{"formula": "SrCu", "sg": "R-3m", "xc": "r2SCAN+SOC", "formation energy from the elements [eV/atom]": -0.08}
{"formula": "TaWZr₂C₄", "sg": "P2/m, #10", "xc": "DFT (r2SCAN)", "formation energy from the elements [eV/atom]": -0.74}
{"formula": "Cs2HgIBr3", "sg": "Immm", "xc": "DFT (PBEsol)", "formation energy from the elements [eV/atom]": -1.31}
{"formula": "ordered Ba₀.₅Sr₀.₅Mg₂", "sg": "Imm2, #44", "xc": "r2SCAN+D3(BJ)+SOC", "formation energy from the elements [eV/atom]": -0.03}